Q: What does r2SCAN+U give for triclinic MgMn$_{2}$P$_{2}$O$_{8}$ (P1)?
A: The formation energy from the elements is -2.6 eV atom⁻¹.

Task: estimate the r2SCAN result for orthorhombic Pd$_{2}$K$_{3}$H$_{4}$ (Cmcm).
Answer: bandwidth of hyperbolic dispersion 1.02 eV and avg. Im ε$_{inter}$ for λ from 800 to 2500 nm 0.48

Task: estimate the r2SCAN result for hexagonal NiTiC (P$\bar{6}$2m).
Answer: average volume per atom 10 Å^3/atom

Q: What does r2SCAN give for V2Mo (Fmmm)?
A: The 3d-projected local density of states at the Fermi level per eV per vanadium atom is 1.10 and the 4d-projected local density of states at the Fermi level per eV per molybdenum atom is 0.46.

Q: What does r2SCAN+U give for orthorhombic MnEuCsO$_{3}$ (Cmcm)?
A: The average volume per atom is 20 Å^3/atom.

Task: estimate the r2SCAN+U result for trigonal IrRuNiBa$_{3}$O$_{9}$ (P$\bar{3}$m1).
Answer: average volume per atom 14 Å^3/atom

Task: estimate the r2SCAN+rVV10 result for CdSrRbCl5 (C2/c).
Answer: m* of holes at 8° from the normal to (001) 4.0 m0, hole effective mass along the b axis 12 m0 and hole effective mass at 8 degrees from the crystallographic a direction 15 m0

Q: What does r2SCAN give for tetragonal ZnPt$_{3}$Sr$_{2}$Si$_{4}$ (P$\bar{4}$m2)?
A: The formation energy from the elements is -0.8 eV atom⁻¹.

Task: estimate the r2SCAN+rVV10 result for monoclinic HgTlICl$_{2}$ (P2$_{1}$/m).
Answer: m*$_{DOS}$ (electrons) 1.4 m0, N$_{c}$ at 300 K 4.1e+19 per cm³, energy of the next conduction band above the lowest one 0.26 eV, hole effective mass m$_{h}$* 2.1 m0, hole density-of-states effective mass 6.5 m0 and N$_{V}$ (300 K) 4.1e+20 per cm³

Task: estimate the r2SCAN+rVV10 result for C12H10Eu2O16 (P-1).
Answer: ΔE$_{hull}$ 90 meV/atom, E$_{coh}$ per atom 5.35 eV atom⁻¹ and crystallographic density D$_{x}$ 2.95 g/cm³

Q: What does r2SCAN+rVV10 give for Na3HgAs (P21/m)?
A: The calculated lowest direct bandgap including spin-orbit interaction is 0.42 eV.

Task: estimate the r2SCAN result for tetragonal AlNi$_{4}$La$_{2}$P$_{3}$ (P$\bar{4}$m2).
Answer: avg. Im ε$_{inter}$ for λ from 800 to 2500 nm 23

Task: estimate the r2SCAN result for tetragonal AlPt$_{6}$Mo (P4/mmm).
Answer: ε$_{2}$^inter(3 eV) 24 and ε$_{2}$^inter(5 eV) 6.8

Q: What does r2SCAN give for tetragonal Ga$_{3}$PdLa (I4mm)?
A: The Ga 4s PDOS per atom integrated over occupied states is 1.1, the barycentre of the filled part of the Ga 4s band referenced to the Fermi energy is -6.31 eV, the Ga 4p PDOS per atom integrated over occupied states is 2.0 and the barycentre of the filled part of the Ga 4p band referenced to the Fermi energy is -2.92 eV.

Q: What does r2SCAN+rVV10 give for orthorhombic AgCeSrSe$_{2}$S (Cmcm)?
A: The m*$_{DOS}$ (electrons) is 1.5 m0, the N$_{c}$ at 300 K is 4.6e+19 per cm³, the ΔE to next CB (same spin) is 0.07 eV, the hole density-of-states effective mass is 25 m0, the N$_{V}$ (300 K) is 3.1e+21 per cm³ and the energy separation to the next valence band of the same spin is 1.12 eV.

Q: What does HSE06 give for orthorhombic GaNaK$_{2}$Sb$_{2}$ (Ibam)?
A: The calculated band-gap energy is 1.1 eV.

Task: estimate the r2SCAN+rVV10 result for tetragonal BiBaSe$_{2}$F (P4/nmm).
Answer: formation energy from the elements -2.0 eV atom⁻¹

Task: estimate the r2SCAN result for CrThS3 (Pnma).
Answer: Cr 3d PDOS per atom integrated over occupied states 4.8, VBM-referenced center of mass of the occupied Cr 3d partial DOS -2.18 eV, Th 6d PDOS per atom integrated over occupied states 2.2, Th 5f PDOS per atom integrated over occupied states 0.6, VBM-referenced center of mass of the occupied Th 5f partial DOS -2.97 eV and S 3p PDOS per atom integrated over occupied states 4.6

Q: What does r2SCAN give for thortveitite (Sc$_{2}$Si$_{2}$O$_{7}$)?
A: The Sc 3d PDOS per atom integrated over occupied states is 1.1, the VBM-referenced center of mass of the occupied Sc 3d partial DOS is -2.73 eV, the Si 3p PDOS per atom integrated over occupied states is 0.9, the VBM-referenced center of mass of the occupied Si 3p partial DOS is -4.09 eV, the O 2p PDOS per atom integrated over occupied states is 5.1 and the VBM-referenced center of mass of the occupied O 2p partial DOS is -2.36 eV.

Q: What does r2SCAN+rVV10 give for rhombohedral UCe$_{3}$Rb$_{4}$S$_{8}$ (R$\bar{3}$m)?
A: The m(Ce) is 1.01 Bohr magnetons and the m(U) is 2.61 Bohr magnetons.

Task: estimate the r2SCAN result for tetragonal Al$_{2}$Ir$_{2}$NiCoTi$_{2}$ (P$\bar{4}$m2).
Answer: magnetic moment 0.0 μ_B/atom

Q: What does HSE06 give for triclinic RuTlH$_{2}$Cl$_{8}$ (P$\bar{1}$)?
A: The magnitude of the largest Ru magnetic moment within atomic spheres is 0.75 Bohr magnetons.

Task: estimate the r2SCAN result for triclinic Ba$_{2}$Se$_{3}$O$_{8}$ (P$\bar{1}$).
Answer: elastic stiffness constant C$_{11}$ 46.0 GPa, elastic stiffness constant C$_{12}$ 15.7 GPa, elastic stiffness constant C$_{13}$ 29.4 GPa, elastic stiffness constant C$_{22}$ 27.9 GPa, elastic stiffness constant C$_{23}$ 19.2 GPa and elastic stiffness constant C$_{33}$ 52.9 GPa

Q: What does r2SCAN give for CaAuZn2Ga (Imm2)?
A: The R at λ = 450 nm is 67 %, the R at λ = 550 nm is 72 %, the R at λ = 633 nm is 75 % and the R at λ = 650 nm is 74 %.

Task: estimate the r2SCAN+U result for tetragonal WTaMnO$_{6}$ (P4$_{2}$nm).
Answer: electron effective mass in the ab plane 2.0 m0 and c-axis electron effective mass 12 m0

Q: What does r2SCAN give for orthorhombic Pt$_{3}$Fe$_{5}$ (Cmmm)?
A: The magnetisation μ$_{0M}$ is 1.77 T and the degree of spin polarisation at the Fermi energy is -54 %.

Task: estimate the r2SCAN result for hexagonal Al$_{3}$NiNb$_{3}$Ge$_{2}$ (P$\bar{6}$2m).
Answer: bare Drude plasma energy 2.03 eV, smallest eigenvalue of the unscreened plasma frequency tensor 1.85 eV, lowest plasmon excitation energy 19.07 eV, solar absorptivity of the opaque material 44 %, VLT (10 nm film) 24 % and bandwidth of hyperbolic dispersion 0.00 eV

Q: What does HSE06 give for rhombohedral CaGe$_{3}$Br$_{8}$ (R$\bar{3}$m)?
A: The calculated smallest direct gap is 3.38 eV and the calculated energy gap including spin-orbit interaction is 3.11 eV.

Q: What does r2SCAN give for tetragonal CuRh$_{2}$Hf$_{3}$ (P4/mmm)?
A: The bulk modulus is 172 GPa.

Task: estimate the HSE06 result for C10H14ClN5O4 (P21/m).
Answer: calculated band-gap energy 3.9 eV

Task: estimate the r2SCAN result for tetragonal Zn$_{3}$ZrHf$_{2}$ (P4/mmm).
Answer: formation energy from the elements -0.3 eV atom⁻¹

Q: What does r2SCAN give for BaIn3Ga (I4mm)?
A: The ε$_{1}$ at 633 nm is -0.46 and the imaginary part of the dielectric constant at a wavelength of 633 nm is 27.